DFT-r2SCAN gives PdIrTa (Cmcm) a quadrupole coupling size (Ir) of 252 MHz and a highest NQR line (Ir) of 145 MHz.
DFT-r2SCAN predicts that AuZnF₅ (P-1) has a quadrupole coupling size (Au) of 289 MHz and a highest NQR line (Au) of 145 MHz.
DFT-r2SCAN gives Ir₄LaB₄ (P4₂/n) a quadrupole coupling size (Ir) of 242 MHz and a highest NQR line (Ir) of 128 MHz.
DFT-r2SCAN predicts that IrNiSb (P4/nmm) has a quadrupole coupling size (Ir) of 140 MHz and a highest NQR line (Ir) of 70.0 MHz.
DFT-r2SCAN predicts that GaPdIrMg (Pmmm) has a quadrupole coupling size (Ir) of 93.4 MHz and a highest NQR line (Ir) of 46.7 MHz.
r2SCAN+rVV10 predicts that Au₂Cs₂P₂S₆ (C2/m) has a quadrupole coupling size (Au) of 714 MHz and a highest NQR line (Au) of 357 MHz.
DFT-r2SCAN predicts that Au₂CaSi (Cmcm) has a quadrupole coupling size (Au) of 227 MHz, a highest NQR line (Au) of 114 MHz and a field gradient's asymmetry (Si) of 0.34.
DFT-r2SCAN gives OsRu₂Ba₃O₉ (R-3m) a quadrupole coupling size (Os) of 50.4 MHz and a highest NQR line (Os) of 25.2 MHz.
DFT-r2SCAN predicts that Au₂Gd (I4/mmm) has a quadrupole coupling size (Au) of 125 MHz and a highest NQR line (Au) of 62.6 MHz.
r2SCAN+rVV10 gives Tc₂HgLaO₈ (P-3m1) a quadrupole coupling size (Hg) of 18.2 MHz, a highest NQR line (Hg) of 9.11 MHz, a field gradient Vzz (Tc) of -0.12 ×10²¹ V/m², a quadrupole coupling size (Tc) of 0.365 MHz and a highest NQR line (Tc) of 0.061 MHz.
DFT-r2SCAN gives Au₄BaGe₃ (P4/mmm) a quadrupole coupling size (Au) of 124 MHz and a highest NQR line (Au) of 62.5 MHz.
r2SCAN+rVV10 gives C₂₂H₁₈Cr₂HgO₁₀ (P-1) a quadrupole coupling size (Hg) of 559 MHz and a highest NQR line (Hg) of 280 MHz.
DFT-r2SCAN gives AgIrBa₂C (P4/mmm) a quadrupole coupling size (Ir) of 1802 MHz and a highest NQR line (Ir) of 901 MHz.
DFT-r2SCAN gives Au₂IrTi₂ (Cmmm) a quadrupole coupling size (Ir) of 40.1 MHz, a highest NQR line (Ir) of 20.1 MHz, a field gradient Vzz (Au) of -6.19 ×10²¹ V/m², a field gradient's asymmetry (Au) of 0.50, a quadrupole coupling size (Au) of 81.9 MHz and a highest NQR line (Au) of 42.6 MHz.
DFT-r2SCAN gives AuCaSi (P-6m2) a quadrupole coupling size (Au) of 561 MHz and a highest NQR line (Au) of 281 MHz.
r2SCAN+rVV10 gives HgBiBr₅ (C2/c) a quadrupole coupling size (Hg) of 247 MHz and a highest NQR line (Hg) of 126 MHz.
DFT-r2SCAN gives Sn₆V₆Ti (P6/mmm) a quadrupole coupling size (V) of 7.55 MHz and a highest NQR line (V) of 1.54 MHz.
DFT-r2SCAN gives Zn₂Au₄La (I4/mmm) a quadrupole coupling size (Au) of 195 MHz and a highest NQR line (Au) of 100 MHz.
DFT-r2SCAN gives K3BiOs2O9 (P-3m1) a quadrupole coupling size (Os) of 73.1 MHz and a highest NQR line (Os) of 36.5 MHz.
DFT-r2SCAN predicts that AuNiMg₄La₂ (Amm2) has a quadrupole coupling size (Au) of 442 MHz and a highest NQR line (Au) of 222 MHz.
DFT-r2SCAN gives Sr2Ir2Ga2B (C2/m) a quadrupole coupling size (Ir) of 179 MHz and a highest NQR line (Ir) of 91.9 MHz.
DFT-r2SCAN gives ScAuBaSe₂S (Cmcm) a quadrupole coupling size (Au) of 54.8 MHz and a highest NQR line (Au) of 28.1 MHz.
DFT-r2SCAN predicts that Ir₄MgB₄ (P4₂/n) has a quadrupole coupling size (Ir) of 350 MHz and a highest NQR line (Ir) of 178 MHz.
DFT-r2SCAN gives Al₅Ir₂Ba (Immm) a quadrupole coupling size (Ir) of 130 MHz and a highest NQR line (Ir) of 65.3 MHz.